Computed values

Si(111) terminated with 1 ML H (one per top Si atom) and carrying an extra 5.2 H/nm², removal of one surface atom as SiH4(g), in-plane supercell area: 1.15 nm2 by RPBE//r2SCAN+rVV10 (remark: not checked against measurements; a rebuilt layer, which a real surface needn't reach; an upper bound) → E_rem, lowest value among the sites found, any ligands sourced from the surface 1.98 eV
hydroxyl-terminated bixbyite In2O3(111) (3.4 bridging OH nm⁻²) with an additional 2.3 HF nm⁻² adsorbed, removal of one surface atom as InF3(g), in-plane supercell area: 1.78 nm2 by rev-vdW-DF2//r2SCAN+rVV10 (remark: not checked against measurements; a rebuilt layer, which a real surface needn't reach; an upper bound) → E_rem, lowest value among the sites found, any ligands sourced from the surface 5.97 eV
(0001) surface of α-Al2O3 with 7.3 HCl per nm² adsorbed on the clean surface, removal of one surface atom as AlCl3(g), in-plane supercell area: 1.37 nm2 by r2SCAN+rVV10 (remark: not checked against measurements; a rebuilt layer, which a real surface needn't reach; an upper bound) → E_rem, lowest value among the sites found, any ligands sourced from the surface 1.18 eV
initially bare rutile TiO2(110), after adsorbing 1.7 HCl per nm², removal of one surface atom as H2O(g), 1.15 nm² cell by RPBE//r2SCAN+rVV10 (remark: not checked against measurements; an upper bound; sensitive to the slab's thickness) → E_rem, lowest value among the sites found, any ligands sourced from the surface 2.08 eV
Mo(110) + 0.5 ML O (2×1, 3-fold hollow) + 21.5 F(ads) per nm², removal of one surface atom as MoF(g), in-plane supercell area: 1.12 nm2 by rev-vdW-DF2//r2SCAN+rVV10 (remark: not checked against measurements; a rebuilt layer, which a real surface needn't reach; an upper bound) → E_rem, lowest value among the sites found, any ligands sourced from the surface 5.83 eV
initially bare monoclinic HfO2(-111), after replacing 6.9 O per nm² by 2 Cl each, removal of one surface atom as HfCl4(g), 1.31 nm² cell by RPBE//r2SCAN+rVV10 (remark: not checked against measurements; a rebuilt layer, which a real surface needn't reach; an upper bound) → E_rem, lowest value among the sites found, any ligands sourced from the surface -0.72 eV
Si0.5Ge0.5(100)-(2×1) with one H per dimer atom, after adsorption of 0.8 HF per nm², removal of one surface atom as SiHF(g), in-plane supercell area: 1.23 nm2 by RPBE//r2SCAN+rVV10 (remark: not checked against measurements; a rebuilt layer, which a real surface needn't reach; an upper bound; one random arrangement of the alloy) → E_rem, lowest value among the sites found, any ligands sourced from the surface 3.23 eV
rearranged form of amorphous SiO2 with OH, after replacing 4.1 OH per nm² by F, removal of one surface atom as SiF4(g), 1.45 nm² cell by RPBE//r2SCAN+rVV10 (remark: not checked against measurements; a rebuilt layer, which a real surface needn't reach; an upper bound; one patch of a glass that a learned potential made) → E_rem, lowest value among the sites found, any ligands sourced from the surface 7.18 eV
initially clean amorphous InGaZnO4 with 0.9 O atoms per nm² each replaced by 2 Br, removal of one surface atom as ZnBr2(g), in-plane supercell area: 1.16 nm2 by r2SCAN+rVV10 (remark: not checked against measurements; an upper bound; one patch of a glass that a learned potential made) → E_rem, lowest value among the sites found, any ligands sourced from the surface 4.48 eV
F-covered Ge(100) at 7.8 F atoms/nm², starting from the clean p(2×2) buckled-dimer surface, removal of one surface atom as GeF2(g), in-plane supercell area: 1.28 nm2 by rev-vdW-DF2//r2SCAN+rVV10 (remark: not checked against measurements; a rebuilt layer, which a real surface needn't reach; an upper bound) → E_rem, lowest value among the sites found, any ligands sourced from the surface 1.29 eV
(111)-oriented bixbyite-phase Y2O3 with HCl adsorbed on its previously bare surface at an areal density of 3.1 nm⁻², removal of one surface atom as YCl3(g), in-plane supercell area: 1.94 nm2 by HSE06//r2SCAN+rVV10 (remark: not checked against measurements; a rebuilt layer, which a real surface needn't reach; an upper bound) → E_rem, lowest value among the sites found, any ligands sourced from the surface 6.57 eV
F-covered AlN(10-10) at a coverage of 19.4 F atoms/nm², starting from the clean surface, removal of one surface atom as AlF3(g), in-plane supercell area: 0.93 nm2 by RPBE//r2SCAN+rVV10 (remark: not checked against measurements; a rebuilt layer, which a real surface needn't reach; an upper bound) → E_rem, lowest value among the sites found, any ligands sourced from the surface 1.31 eV